At the transition-state theory on HSE06-D3(BJ)//r²SCAN+rVV10 level, the etch step (*Ge)(*GeH)(*Si)SiH + HF(g) + H2O(g) → (*Ge)(*GeH)(*Si)SiF + H2(g) + H2O(g) (HF replacing H, with H2O as the proton's relay) on Si0.5Ge0.5(100) (2×1) reconstruction with one H on each atom of the dimers (initial bond lengths at one Si site: Si–H 1.49 Å, Si–Si 2.36 Å, Si–Ge 2.40 and 2.45 Å, cell area 1.22 nm²) (remark: r2SCAN+rVV10 missed its lab check on barriers; one random arrangement of the alloy) shows a lg(k/s⁻¹) at 25 °C, reactant already adsorbed of -5.8, a lg(k/s⁻¹) at 250 °C, reactant already adsorbed of 1.8 and a lg(k/s⁻¹) at 600 °C, reactant already adsorbed of 5.7.
At the transition-state theory on r²SCAN+rVV10 level, the reaction Cl* + H* → HCl(g) (recombinative desorption) at neighbouring atoms of two dimers in one row (Si-Cl and Si-H) on otherwise H-covered Si(001)-2×1, calculated in a cell of four dimers (1.18 nm² cell) (remark: this method missed its lab check on barriers; a lower path may exist; the saddle may be that of another motion) shows a log10 k (k in s⁻¹) at 400 °C of -8.8, a log10 k (k in s⁻¹) at 600 °C of -3.4, a log10 k (k in s⁻¹) at 800 °C of 0.0 and a log10 k (k in s⁻¹) at 1000 °C of 2.3.
According to transition-state theory on HSE06-D3(BJ)//r²SCAN+rVV10, the etch step (*O)2Si(CH3)2 + HF(g) + H2O(g) → (*O)SiF(CH3)2 + *OH + H2O(g) (HF breaking the Si-O back bond, with H2O as the proton's relay) on a-SiO2 (4.1 Si-CH3/nm²) (cleavage of the 1.65 Å bond of the Si initially coordinated by O at 1.64 and 1.65 Å and C at 1.84 and 1.85 Å, cell area 1.45 nm²) (remark: r2SCAN+rVV10 missed its lab check on barriers; a lower adsorbed state, with the proton already passed, may exist; may include the release of crowding strain; one patch of a glass that a learned potential made; one site of one small amorphous model) has a log10 of the rate constant in s⁻¹ for passage from the adsorbed state through the TS at 25 °C of -12.3, a log10 of the rate constant in s⁻¹ for passage from the adsorbed state through the TS at 250 °C of -2.5 and a log10 of the rate constant in s⁻¹ for passage from the adsorbed state through the TS at 600 °C of 2.7.
According to transition-state theory on rev-vdW-DF2//r²SCAN+rVV10, the reaction H* + H* → H2(g) (recombinative desorption) at the two atoms of one dimer (Ge-H and Ge-H) on otherwise clean Ge (001)-2×1 surface with −1.5% in-plane lattice strain (periodic surface cell, 2.48 nm²) (remark: r2SCAN+rVV10 missed its lab check on barriers; a higher saddle may lie on the way; other bonds change too; the surface rearranged as it relaxed) has a log10 k (k in s⁻¹) at 300 °C of -0.6, a log10 k (k in s⁻¹) at 400 °C of 1.5 and a log10 k (k in s⁻¹) at 500 °C of 3.1.
According to transition-state theory on r²SCAN+rVV10, the reaction SiHCl3(g) → SiHCl2* + Cl* (dissociative adsorption) at the two atoms of one dimer (bare Si and bare Si) on H-terminated Si(001)-(2×1) apart from the reaction site, with one subsurface As atom directly below the reaction site (periodic surface cell, 2.36 nm²) (remark: this method missed its lab check on barriers) has a common logarithm of the rate constant in s⁻¹ for the adsorbed reactant to cross the barrier at 800 °C of 10.2 and a common logarithm of the rate constant in s⁻¹ for the adsorbed reactant to cross the barrier at 1000 °C of 10.4.
According to transition-state theory on RPBE//r²SCAN+rVV10, the reaction H* + H* → H2(g) (recombinative desorption) at the two atoms of one dimer (Si-H and C-H) on clean Si(001)-(2×1) apart from the reaction site (periodic surface cell, 2.36 nm²) (remark: r2SCAN+rVV10 missed its lab check on barriers) has a log10 k (k in s⁻¹) at 400 °C of -5.6, a log10 k (k in s⁻¹) at 600 °C of -1.2, a log10 k (k in s⁻¹) at 800 °C of 1.6 and a log10 k (k in s⁻¹) at 1000 °C of 3.5.
At the transition-state theory on ωB97M-V//r²SCAN+rVV10 level, the reaction Ga(CH3)2* → GaCH3* + CH3* (decomposition of an adsorbed fragment; the group's CH3 moves to a surface Ga atom that is bonded to its site, and its Ga atom bonds to a surface As atom that is two bonds from its site) at two bonded surface atoms (Ga-CH3 and As-Ga(CH3)2) on GaAs (110) surface, otherwise clean (periodic surface cell, 1.35 nm²) (remark: r2SCAN+rVV10 missed its lab check on barriers; a lower path may exist) shows a log10 k (k in s⁻¹) at 400 °C of 6.4, a log10 k (k in s⁻¹) at 550 °C of 7.6 and a log10 k (k in s⁻¹) at 700 °C of 8.4.
At the transition-state theory on HSE06-D3(BJ)//r²SCAN+rVV10 level, the reaction OH* → O* + H* (decomposition of an adsorbed fragment; the group's H moves to a surface N atom that is three or more bonds from its site, and its O atom bonds to a surface Ga atom that is two bonds from its site) at two bonded surface atoms (Ga-OH and N-H) on otherwise clean GaN(11-20) (slab area 1.14 nm² per cell) (remark: r2SCAN+rVV10 missed its lab check on barriers) shows a log10 of the rate constant of crossing the barrier in s⁻¹ (from the start of the path, 700 °C) of 5.3, a log10 of the rate constant of crossing the barrier in s⁻¹ (from the start of the path, 900 °C) of 6.5 and a log10 of the rate constant of crossing the barrier in s⁻¹ (from the start of the path, 1100 °C) of 7.4.
According to transition-state theory on r²SCAN+rVV10, the reaction Si2H6(g) → SiH3* + SiH3* (dissociative adsorption; SiH3 goes to the P atom and SiH3 to the Si atom) at the two atoms of one dimer (bare Si and bare P) on otherwise H-covered Si(001) with a (2×1) reconstruction (periodic surface cell, 2.36 nm²) (remark: this method missed its lab check on barriers) has a common logarithm of the rate constant in s⁻¹ for the adsorbed reactant to cross the barrier at 800 °C of 10.3 and a common logarithm of the rate constant in s⁻¹ for the adsorbed reactant to cross the barrier at 1000 °C of 10.7.
At the transition-state theory on ωB97M-V//r²SCAN+rVV10 level, the reaction O-H* + (O)2Hf(NEtMe)2* → (O)3Hf(NEtMe)* + HNEtMe (later ligand exchange; following O-H* + Hf(NEtMe)4 → O-Hf(NEtMe)3* + HNEtMe and then O-H* + O-Hf(NEtMe)3* → (O)2Hf(NEtMe)2* + HNEtMe; the grafted Hf is bonded to two O and one OH of the surface) on hydroxylated (0001) surface of α-Al2O3 with a bridging OH density of 15.3 nm⁻² (periodic surface cell, 1.37 nm²) (remark: r2SCAN+rVV10 missed its lab check on barriers) shows a log10 k (k in s⁻¹) at 100 °C of 11.7, a log10 k (k in s⁻¹) at 200 °C of 11.9, a log10 k (k in s⁻¹) at 300 °C of 12.0 and a log10 k (k in s⁻¹) at 400 °C of 12.1.
According to transition-state theory on rev-vdW-DF2//r²SCAN+rVV10, the reaction Sn (second layer) + Si (top layer) → Sn (top layer) + Si (second layer) (direct exchange between the top two layers; the two bonded atoms swap places directly, with no adatom or vacancy to help) on H-terminated Si(001)-(2×1) under +1.5% biaxial strain (periodic surface cell, 2.44 nm²) (remark: not checked against measurements) has a log10 k (k in s⁻¹) at 400 °C of -4.1, a log10 k (k in s⁻¹) at 600 °C of 0.2, a log10 k (k in s⁻¹) at 800 °C of 2.8 and a log10 k (k in s⁻¹) at 1000 °C of 4.7.
According to transition-state theory on r²SCAN+rVV10, the reaction N-H* + N-AlEt2* → (N)2AlEt* + C2H6 (later ligand exchange; following N-H* + AlEt3 → N-AlEt2* + C2H6; the grafted Al is bonded to one N and one NH2 of the surface) on AlN(10-10), with one NH2 on each top Al and one H on each top N (0.93 nm² cell) (remark: this method missed its lab check on barriers; a higher saddle may lie on the way; a lower path may exist) has a log10 k (k in s⁻¹) at 100 °C of -4.0, a log10 k (k in s⁻¹) at 200 °C of -0.4, a log10 k (k in s⁻¹) at 300 °C of 1.9 and a log10 k (k in s⁻¹) at 400 °C of 3.5.
At the transition-state theory on r²SCAN+rVV10 level, the ligand transfer F* + SiCl(CH3)3 → Cl* + SiF(CH3)3, which hands Cl to a top Zn atom (originally bonded to 4 F and 1 O) on fluorinated wurtzite ZnO(10-10), with 11.9 F per nm² (1.34 nm² cell) (remark: this method missed its lab check on barriers; the surface is metastable, as it has a lower form) shows a lg(k/s⁻¹) at 150 °C, reactant already adsorbed of 4.7, a lg(k/s⁻¹) at 250 °C, reactant already adsorbed of 6.1 and a lg(k/s⁻¹) at 350 °C, reactant already adsorbed of 7.1.
According to transition-state theory on rev-vdW-DF2//r²SCAN+rVV10, the ligand transfer F* + Si(CH3)4 → CH3* + SiF(CH3)3, which hands CH3 to a top Zr atom (originally bonded to 6 F) on (-111) surface of β-ZrF4 (1.80 nm^2 surface supercell) (remark: r2SCAN+rVV10 missed its lab check on barriers) has a lg(k/s⁻¹) at 150 °C, reactant already adsorbed of -10.9, a lg(k/s⁻¹) at 250 °C, reactant already adsorbed of -6.7 and a lg(k/s⁻¹) at 350 °C, reactant already adsorbed of -3.8.
At the transition-state theory on rev-vdW-DF2//r²SCAN+rVV10 level, the reaction Cl* + AlMe2* → AlMe2Cl (ligand's removal by a reducing agent's fragment; following AlMe2Cl → AlMe2* + Cl*; the grafted Al is bonded to three Ir of the surface) on clean Ir(111) (periodic surface cell, 1.02 nm²) (remark: not checked against measurements; the products lie above the transition state) shows a log10 k (k in s⁻¹) at 100 °C of 11.0, a log10 k (k in s⁻¹) at 200 °C of 11.4, a log10 k (k in s⁻¹) at 300 °C of 11.6 and a log10 k (k in s⁻¹) at 400 °C of 11.8.
At the transition-state theory on HSE06-D3(BJ)//r²SCAN+rVV10 level, the reaction Al(CH3)3(g) → Al(CH3)2* + CH3* (dissociative adsorption; Al(CH3)2 goes to the P atom and CH3 to the Ga atom) at two bonded surface atoms (bare Ga and bare P) on clean GaP(110) (1.25 nm² cell) (remark: r2SCAN+rVV10 missed its lab check on barriers) shows a lg(k/s⁻¹) for passage over the barrier from the adsorbed state at 400 °C of 12.2, a lg(k/s⁻¹) for passage over the barrier from the adsorbed state at 550 °C of 12.3 and a lg(k/s⁻¹) for passage over the barrier from the adsorbed state at 700 °C of 12.4.